Simulation summary

- Ta-substituted Zn2SnO4 (P4122) (6.25% Sn-site substitution, [Ta] = 7.7×10²⁰ cm⁻³), without spin-orbit coupling, periodic arrangement of neutral dopant atoms, undoped bulk r2SCAN cell dimensions: r²SCAN (remark: not checked against measurements) Fermi energy measured from the bottom of the conduction band for rigid filling of the undoped host bands with as many electrons 0.966 eV, density of states at the Fermi energy for a rigid-band model of the pristine host with equal electron density 1.5e+21 per eV per cm³
- C in Fd-3m, Al on C's site next to interstitial C, charge -2, spin 1/2, about Cs symmetry: r2SCAN on HSE06 geometries net spin magnetization summed over all Al sites 0.00 electrons, net spin magnetization summed over all C sites 1.00 electrons
- the aqueous cleavage of the Si-N bond of Si(NH2)2F-NHSiH3 (a cluster model of silicon nitride) by H3PO4 with H3O⁺, 3 further explicit waters, etchant at 1 mol/L, its parts already together, associative path: ωB97M-V/C-PCM//B3LYP-D4 (remark: this method missed its lab check) G_rel of the 4th TS (H transfer, 25 °C, zero at separated reactants) -73.1 kJ mol⁻¹, Gibbs free energy change from the separated reactants to the fourth intermediate (an adduct) at 25 °C -100.3 kJ mol⁻¹, ΔG(TS6, Si–N cleavage) vs. separated reactants at 25 °C -80.5 kJ mol⁻¹, ΔG(separated reactants → product complex) at 25 °C -111.6 kJ mol⁻¹
- GaN(0001) with an Cl to top-Ga ratio of 3:4, recoil ejection of GaCl from the surface, outward-normal kick to the whole GaCl group incl. shared ligands, 3 Ga-N, 1 Ga-Cl and 1 Cl-Ga bonds to the surface, Ga 2.12 Å below the highest atom, 1.05 nm² cell, 0 K, one trajectory, 8.724 eV recoil, departing fragment = kicked atoms plus ligands that stayed on them, minus any that broke away: r2SCAN molecular dynamics (remark: may be off, as the trajectory didn't conserve energy well) magnetic moment within the departing fragment's atomic spheres at 14.48 fs 0.00 μB, magnetic moment within the departing fragment's atomic spheres at 30.21 fs 0.00 μB, magnetic moment within the departing fragment's atomic spheres at 49.86 fs 0.00 μB, magnetic moment within the departing fragment's atomic spheres at 75.12 fs 0.00 μB, magnetic moment within the departing fragment's atomic spheres at 106 fs 0.00 μB, magnetic moment within the departing fragment's atomic spheres at 148.1 fs 0.00 μB
- nickel monosilicide in Pnma, one O atom captured by the Si monovacancy, O neighboring 1 Si and 3 Ni, vacancy creation included, reference states: O2(g) for added O, elemental silicon for removed Si: RPBE on rescaled r2SCAN geometries (remark: not checked against measurements) solution energy E_sol excluding zero-point energy 0.99 eV, solution energy with zero-point vibrational energy (ZPVE) evaluated at the r2SCAN level 1.02 eV
- beta-Ga2O3 in C2/m, Os on Ga's site, on the Ga site with 6 O neighbours at a mean 2.00 Å, net spin 2 μB at charge +1 and 1 μB at charge 0: DD-r2SCAN (remark: such values missed their lab check) E_rel (q = +1, from the q = 0 geometry) 0.87 eV, Huang–Rhys factor on the q = +1 potential energy surface, starting from the q = 0 structure 14, effective harmonic phonon energy of the q = +1 potential energy curve in the +1/0 configuration coordinate diagram 55 meV, E_rel (q = 0, from the q = +1 geometry) 0.86 eV, Huang–Rhys factor on the q = 0 potential energy surface, starting from the q = +1 structure 14, effective harmonic phonon energy of the q = 0 potential energy curve in the +1/0 configuration coordinate diagram 54 meV
- diamond cubic silicon in Fd-3m, Te–Se complex (Te_Si–Se_Si), total spin moment of 0 μB in the +2 charge state and 1 μB in the +1 charge state: DD-r2SCAN (remark: such values missed their lab check) 0 K emission peak width (FWHM) for capture of a CBM electron by the +2 charge state 0.06 eV, photoluminescence linewidth at 0 K for recombination of a valence-band hole with the defect in charge state +1 0.06 eV
- AlN(10-10) fully covered with Al-OH and N-H groups (one OH per top Al, one H per top N), C atom (bonded to 3 H and Al; one of 3 alike) of intact adsorbed AlMe3, surface coverage 1.08 nm⁻²: r2SCAN on r2SCAN+rVV10 geometries (remark: the surface is metastable, as it has a lower form) C Bader charge (ground state) -0.62 e, net Bader charge of the core-ionized carbon atom, core-hole charge included -1.34 e, Bader electrons gained by the adsorbate upon core-hole creation (overestimates the charge transfer) 0.07, spread of the C 1s initial-state shifts across like atoms (highest minus lowest) 0.50 eV